When sulfur impurity at the CSL Σ7 (213̄0)[0001] symmetric tilt boundary in close-packed hexagonal ruthenium (one segregated atom for every 0.61 nm² of boundary) is calculated with GGA-PBEsol (remark: the same calculation in r2SCAN missed its lab check), the segregation energy at the most stable site, relative to a substitutional site in bulk Ru (negative = favorable segregation) is -2.41 eV.